{"compound": "bare GaAs(110) surface", "system": "C atom (bonded to 3 H and Pt; C-Pt 2.03 Å) of intact adsorbed Pt(MeCp)Me3, adsorbate coverage of 0.74 per nm²", "method": "PBEsol ΔSCF on r2SCAN+rVV10 geometries", "remark": "not checked against measurements; partly dissociated, with a bond stretched by over 18%; less sure, as electrons probably drifted into a level that the hole pulls down", "core-level C 1s binding-energy shift (relative to C bonded to 3 H and Pt in gaseous Pt(MeCp)Me3) [eV]": 0.16}
{"compound": "beta-Ga₂O₃", "space_group": "C2/m", "system": "beryllium–titanium complex (Be_Ga–Ti_Ga), charge +1, spin 1/2, on the Ga site with 4 O at a mean 1.84 Å and the Ga site with 6 O at a mean 2.00 Å, about Cs symmetry, nucleus: O with 1 Be at 1.59 Å and 2 Ga at 1.83 to 1.94 Å, 2.68 Å from the atom with the most spin, mean of 2 alike", "method": "DD-PBE0 on HSE06 geometries", "isotropic ¹⁷O hyperfine coupling a [MHz]": -3.18, "axial ¹⁷O hyperfine coupling b (A∥ = a + 2b) [MHz]": -4.15, "quadrupole coupling eQVzz/h of ¹⁷O [MHz]": 5.55, "net spin on the atom (in its Voronoi cell) [electrons]": 0.021}
{"compound": "wurtzite AlN", "space_group": "P6₃mc", "system": "scandium–titanium complex (Sc_Al–Ti_Al), charge -1, spin 1, about Cs symmetry, nucleus: Al with 4 N at 1.86 to 1.90 Å, 2.92 Å from the atom with the most spin, mean of 2 alike", "method": "hybrid DFT (HSE06)", "remark": "the isotropic part lacks core polarization", "principal ²⁷Al hyperfine value (smallest in size) [MHz]": 5.10, "principal ²⁷Al hyperfine value (middle in size) [MHz]": 5.25, "principal ²⁷Al hyperfine value (largest in size) [MHz]": 6.34}
{"compound": "aqueous cleavage of the Si-O bond of Si(CH3)(OH)2-OSiH3 (a cluster model of a low-k organosilicate) by H2O2 (keeping its O-O bond)", "system": "3 additional explicit H₂O, etchant at 1 mol L⁻¹, associative reaction path", "method": "PBE0-D3(BJ)/SMD//B3LYP-D4", "remark": "this method missed its lab check", "Gibbs energy of the reactant complex relative to the separated reactants (25 °C) [kJ/mol]": 15.0, "Gibbs energy of the first intermediate relative to the separated reactants (adduct, 25 °C) [kJ/mol]": 96.4, "Gibbs energy of the second intermediate relative to the separated reactants (adduct, 25 °C) [kJ/mol]": 85.1, "Gibbs energy of the third transition state relative to the separated reactants (Si-O breaks, 25 °C) [kJ/mol]": 87.5, "Gibbs energy of the product complex relative to the separated reactants (25 °C) [kJ/mol]": 37.5}
{"compound": "a-SiC:H (42 at.% H, Si₄₀C₄₄H₆₀)", "system": "reaction Si-C + CH3OH → Si-OCH3 + H-C of one molecule with one Si-C bond, reacting bond Si–C, d = 1.91 Å, one site picked for a low TS, attacked Si: 1 H, 3 C neighbours, leaving C: 1 H, 3 Si neighbours at 101°, 103°, 131° to the bond", "method": "rev-vdW-DF2 on r2SCAN+rVV10 geometries", "remark": "not checked against measurements; the glass is a bond-switching model", "energy of the molecule beside the bond before it reacts (relative to the free gas and the empty glass) [eV]": 0.42}
{"compound": "aqueous reaction Si(OH)2(OSiH3)(CH2CH2CH2NH2) + H3PO4 → Si(OH)2(OP(O)(OH)2)(CH2CH2CH2NH2) + SiH3(OH)", "system": "purely implicit solvation in pure water, undissociated molecules at 1 M", "method": "r2SCAN-D4/SMD//B3LYP-D4", "remark": "checked against only a few measurements", "Gibbs energy of reaction at 25 °C [kJ/mol]": -44.9}
{"compound": "polar orthorhombic (Pca21) Hf₀.₅Zr₀.₅O₂ with Sc on 6.25% of the cation sites and P on 6.25% of the cation sites", "system": "fully relaxed, single Hf₁₄Zr₁₄Sc₂P₂O₆₄ SQS", "method": "r2SCAN+rVV10", "mean Born effective charge of Sc [e]": 4.02, "mean Born effective charge of Hf [e]": 5.21, "mean Born effective charge of Zr [e]": 5.31, "mean Born effective charge of P [e]": 4.30, "mean Born effective charge of O [e]": -2.56}
{"compound": "CH₃O adsorbed on the (0001) face of ruthenium already covered with 1.9 cyclopentadienyl ligands per square nanometer", "system": "cell cross-section 1.59 nm^2", "method": "r2SCAN+rVV10//rev-vdW-DF2", "remark": "the same calculation in rev-vdW-DF2 missed its lab check on clean surfaces", "formation energy (against CH4(g), H2O(g) and H2(g)) [eV]": 0.44}
{"compound": "cubic Y2O3", "space_group": "Ia-3", "system": "vacancy of O next to a vacancy of Y, charge -3, on the Y site with 6 O at 2.28 Å, atom: Y with 5 O at 2.21 to 2.42 Å, 2.3 Å from the defect", "method": "HSE06 ΔSCF on r2SCAN geometries", "remark": "such values missed their lab check, which had only other elements", "core-level Y 3d binding-energy shift (relative to the same site in the perfect crystal) [eV]": -1.65, "core-level Y 3d binding-energy shift (relative to the mean over Y's sites in the perfect crystal) [eV]": -1.68}
{"compound": "5-coordinated surface site of ScF₃ (100)", "system": "reaction Sc(SCH3)* + 2 F* → Sc vacancy + ScF2(SCH3)(g) at a top Sc atom (originally bonded to 5 F), 1.62 nm^2 surface supercell", "method": "HSE06-D3(BJ)//r2SCAN+rVV10", "remark": "not checked against measurements; includes a rearrangement of the surface; the vacancy's form may be peculiar to r2SCAN+rVV10", "desorption energy of the etch product [eV]": 6.19}
{"compound": "gas-phase dissociative ionization e⁻ + NiH(iPr-amd) → Ni(iPr-amd) + H⁺ + 2 e⁻", "system": "iPr-amd: N,N'-diisopropylacetamidinato", "method": "ωB97M-V//ωB97X-D3(BJ)", "remark": "not checked against measurements", "thermochemical threshold energy at 0 K [eV]": 16.07}
{"compound": "wurtzite Al₀.₆₇Sc₀.₃₃N(0001) capacitor with short-circuited Mo(110) electrodes", "system": "8 cation planes thick, ordered alloy with zigzag chains of the rarer cation, bcc Mo strained to fit the film, abrupt single-domain model, polarized from bottom to top, with one N vacancy in the layer of cation plane 5 from the bottom, one per 83 Å², neutral cell", "method": "r2SCAN+rVV10", "remark": "not checked against measurements", "distance from the emptied site to the nearest Sc (after relaxation) [Å]": 2.08, "distance from the emptied site to the nearest Al (after relaxation) [Å]": 1.92}
{"compound": "Cl-transfer step from adsorbed Al(CH₃)Cl₂ to the Co(0001) surface, Al(CH₃)Cl₂* → Al(CH₃)Cl* + Cl*", "method": "RPBE//rev-vdW-DF2", "remark": "this method puts whole depositions too far uphill; a bond is so stretched that an adsorbate may be little more than its pieces", "reaction energy (each species adsorbed separately) [eV]": -0.13}
{"compound": "zinc-blende Si₀.₅Ge₀.₅", "system": "phosphorus–vacancy complex (P_Ge–V_Si), atomically ordered alloy, net magnetization 0 μB/cell (q = +1), 1 μB/cell (q = 0)", "method": "hybrid DFT (HSE06)", "remark": "such energies were too low in their lab check", "vertical emission energy if radiative (electron capture at charge +1) [eV]": 0.83, "vertical photoionization energy (hole release from charge +1) [eV]": 0.26}
{"compound": "MoO2I2 adsorbed on Mo/Si-terminated tetragonal MoSi2(110)", "method": "r2SCAN+rVV10//rev-vdW-DF2", "remark": "the same calculation in rev-vdW-DF2 missed its lab check on binding energies", "harmonic free energy of adsorption at 10 Pa (200 °C) [eV]": -3.18, "harmonic free energy of adsorption at 10 Pa (300 °C) [eV]": -2.89, "harmonic free energy of adsorption at 10 Pa (400 °C) [eV]": -2.61}
{"compound": "4H-SiC", "system": "silicon–silicon complex (Si_C–Si_C), 4H polytype, charge +1, spin 1/2, on the hexagonal site of C and the hexagonal site of C, about Cs symmetry, nucleus: C with 4 Si at 1.81 to 1.91 Å, 3.23 Å from the atom with the most spin", "method": "hybrid DFT (HSE06)", "isotropic ¹³C hyperfine coupling a [MHz]": 0.60, "axial ¹³C hyperfine coupling b (A∥ = a + 2b) [MHz]": 2.35, "net spin on the atom (in its Voronoi cell) [electrons]": 0.019, "net p spin on the atom (in its PAW sphere) [electrons]": 0.010}
{"compound": "substitutional Hf on an Ga site near the amorphous HfO₂/amorphous InGaZnO₄ interface", "system": "1.1 Å into the amorphous InGaZnO4 from interface 1, at a site bonded to 5 O, Fermi level at the VBM of amorphous InGaZnO4, against hcp Hf and α-Ga", "method": "hybrid DFT (HSE06)", "remark": "one site in one model; a hybrid's energy for a metal is a doubtful reference; not checked against measurements", "formation energy (charge +1) [eV]": -7.22}
{"compound": "reaction Rh(C2H4)2(acac)* → Rh(C2H4)(acac)* + C2H4* on Rh(211) precovered with 11.2 H per nm²", "system": "1.78 nm² cell, acac: acetylacetonate", "method": "optB88-vdW//rev-vdW-DF2", "remark": "the same calculation in rev-vdW-DF2 missed its lab check on clean surfaces' barriers; DFT didn't follow the whole path", "activation barrier from the adsorbed reactant [eV]": 0.19, "energy of the transition state relative to the gas-phase reactant [eV]": -1.78}
{"compound": "the reaction CHCHNH* → CHCHN* + H* on Al-terminated NiAl(100)", "method": "RPBE//rev-vdW-DF2", "activation barrier from the adsorbed reactant [eV]": 1.40}
{"compound": "β-Si₃N₄", "system": "aluminum–silicon complex (Al_Si–Si_N), most stable geometry for each charge state", "method": "DFT (r2SCAN)", "remark": "the pair may not be bound; not checked against measurements", "lowest principal value of the elastic dipole (positive if it expands the crystal) (charge -2, Fermi level at the valence band top) [eV]": 11.2, "middle principal value of the elastic dipole (positive if it expands the crystal) (charge -2, Fermi level at the valence band top) [eV]": 27.5, "highest principal value of the elastic dipole (positive if it expands the crystal) (charge -2, Fermi level at the valence band top) [eV]": 35.0}
{"compound": "SrTiO₃ glass", "system": "reaction Sr-O + HCl → Sr-Cl + H-O of one molecule with one Sr-O bond, one site picked for a low TS, d(Sr–O) = 2.66 Å, CN(attacked Sr) = 7 O, CN(leaving O) = 1 Ti + 3 Sr, angles to the bond at O = 81°, 107°, 136°", "method": "rev-vdW-DF2 on r2SCAN+rVV10 geometries", "remark": "the same calculation in r2SCAN+rVV10 missed its lab check on reaction energies; a learned potential made the glass; other bonds change too; the search is unsure in glasses with a metal; the molecule falls apart with no barrier", "reaction energy (from the free gas and the empty glass, negative if favourable) [eV]": -1.70}
{"compound": "gaseous CoCp", "system": "name: (cyclopentadienyl)cobalt", "method": "binary-encounter-Bethe (BEB) theory on G0W0 levels//ωB97X-D3(BJ)", "remark": "not checked against measurements", "total electron-impact ionization cross section at 8 eV [Å²]": 0.236, "total electron-impact ionization cross section at 10 eV [Å²]": 1.08, "total electron-impact ionization cross section at 12 eV [Å²]": 2.06, "total electron-impact ionization cross section at 15 eV [Å²]": 3.98, "total electron-impact ionization cross section at 20 eV [Å²]": 7.30, "total electron-impact ionization cross section at 30 eV [Å²]": 12.1}
{"compound": "a Ge dangling bond (backed by two Ge and one O) near the interface of Al2O3 on Ge(001)", "system": "0.3 Å into the Ge from interface 2, the lower (001) face of Ge against Al2O3, total charge 0, reaction: Ge-H + HF → Ge-F + H2", "method": "DFT (r2SCAN)", "remark": "one path at one site in one model; the products have a lower arrangement; not checked against measurements", "energy of the final state relative to the neutral passivated site alone and HF in the gas [eV]": 0.76}
{"compound": "Si–H bond cleavage in SiH(OH)₂-H by F⁻ in aqueous solution", "system": "3 additional explicit H₂O, etchant at 1 mol L⁻¹, associative reaction path", "method": "PBE0-D3(BJ)/SMD//B3LYP-D4", "remark": "this method missed its lab check", "Gibbs energy of the reactant complex relative to the separated reactants (25 °C) [kJ/mol]": 12.2, "Gibbs energy of the first transition state relative to the separated reactants (Si-F forms, 25 °C) [kJ/mol]": 46.3, "Gibbs energy of the first intermediate relative to the separated reactants (adduct, 25 °C) [kJ/mol]": 31.2, "Gibbs energy of the second transition state relative to the separated reactants (Si-H breaks, 25 °C) [kJ/mol]": 68.8, "Gibbs energy of the second intermediate relative to the separated reactants (with the bond broken and a new group on the center, 25 °C) [kJ/mol]": 42.4, "Gibbs energy of the product complex relative to the separated reactants (25 °C) [kJ/mol]": -57.4}
{"compound": "oxidation of the Ge-H bond of GeH₂(GeH₃)-H (Ge cluster model) by H₂O₂(aq) with HCl(aq)", "system": "microsolvated by 3 additional waters, 1 M etchant with its components preassociated, oxidation in a single step", "method": "B3LYP-D4/C-PCM", "remark": "this method missed its lab check; B3LYP-D4 and ωB97M-V disagree, so the saddle may be misplaced; ωB97M-V's barriers for Ge and SiGe are far above those from measured etch rates", "Gibbs energy rise at 25 °C (between the two points that set ωB97M-V's barrier) [kJ/mol]": 98.2}
{"compound": "vacant oxygen site near the boundary between amorphous SiO₂ and the (-201) face of β-phase Ga₂O₃", "system": "site in the amorphous SiO₂ film, 5.8 Å off interface 2, CN = 2 (Si)", "method": "hybrid DFT (HSE06)", "remark": "one site in one model; not converged with the cell's size; this method missed its lab check; includes rebonding", "mass-weighted displacement ΔQ between the charge states (+2/0) [amu^½ Å]": 36.1}
{"compound": "hydroxylated monoclinic-phase HfO₂(-111) at 2.3 terminal plus 2.3 bridging OH per nm²", "system": "reaction O-H* + AsCl3 → O-AsCl2* + HCl (first ligand exchange), slab area 1.31 nm² per cell", "method": "rev-vdW-DF2//r2SCAN+rVV10", "remark": "not checked against measurements; the reference surface relaxed to a lower form; the surface rearranged as it relaxed", "reaction energy (from the separated reactants to the separated products) [eV]": -0.53, "reaction energy (from the separated reactants to the separated products, at the best site found) [eV]": -0.67, "reaction energy (from the separated reactants to the adsorbed products, before desorption) [eV]": -0.90, "desorption energy of the gaseous product [eV]": 0.36}
{"compound": "titanium silicide TiSi₂", "space_group": "Fddd", "system": "freestanding 1.24 nm (111) film, axes labelled so that a is shortest and c longest, 20-layer slab, both surfaces Si-terminated, cut plane 0.28 Å above the next Si layer, 4.4 F atoms/nm² in an ordered overlayer on the upper surface, T = 300 K, transport along [10-1]", "method": "DFT (r2SCAN)", "remark": "not checked against measurements; for the clean film: partly reconstructed from the ideal cut", "ratio to the clean film's ballistic conductance (along the same crystal direction)": 0.963}
{"compound": "h-BN", "system": "boron–hydrogen complex (B_N–Hᵢ), using measured cell parameters, net charge +1", "method": "DFT (r2SCAN)", "remark": "such values missed their lab check", "initial-state N 1s binding-energy shift from the perfect crystal (mean over 2 atoms 2.4 Å from the defect's centre) [eV]": 1.59, "initial-state N 1s binding-energy shift from the perfect crystal (one atom 2.7 Å from the defect's centre) [eV]": 0.95, "initial-state N 1s binding-energy shift from the perfect crystal (mean over 2 atoms 2.8 Å from the defect's centre) [eV]": 0.92, "initial-state N 1s binding-energy shift from the perfect crystal (one atom 2.9 Å from the defect's centre) [eV]": 0.93, "initial-state N 1s binding-energy shift from the perfect crystal (mean over 2 atoms 3.0 Å from the defect's centre) [eV]": 0.98}
{"compound": "ZnF₂ (110)", "system": "reaction Zn* + 2 F* + THF(g) → Zn vacancy + ZnF2(THF)(g) at a top Zn atom (originally bonded to 5 F), 1.65 nm^2 surface supercell", "method": "RPBE//r2SCAN+rVV10", "remark": "not checked against measurements", "overall reaction energy per atom removed [eV]": 1.39}
{"compound": "amorphous In-Ga-Zn oxide (In:Ga:Zn = 4:2:3)", "system": "O atom (bonded to 3 In and 1 Zn; 2.97 Å from the defect) at an O vacancy with one H 3.7 Å away (charge -1; as H on metal; the missing O was bonded to 1 In, 1 Ga and 2 Zn; the metals nearest to the vacant site are Zn at 1.6 Å, In at 2.0 Å, In at 2.2 Å, Zn at 2.3 Å and Ga at 3.0 Å)", "method": "HSE06 on r2SCAN geometries", "remark": "such values missed their lab check; a learned potential made the glass; it may ionize in a larger cell; metals trap two of the electrons, and in HSE06 such forms are almost never as stable as charge +1", "quadrupole coupling C_Q of ¹⁷O [MHz]": 3.00}
{"compound": "NH₂ adsorbed on the (110) face of molybdenum with an existing adlayer of 2.3 EtCp/nm²", "system": "cell cross-section 1.75 nm^2", "method": "RPBE//rev-vdW-DF2", "remark": "the same calculation in rev-vdW-DF2 missed its lab check on clean surfaces", "formation energy (against NH3(g) and H2(g)) [eV]": -0.04}